AM05 gives YThNi₄B₄C₂ [Cmmm, #65] (remark: doubtful: it includes the strain energy of another functional's geometry) a mixing energy relative to ThNi₂B₂C and YNi₂B₂C in the I4/mmm structure of 8.278 meV/atom.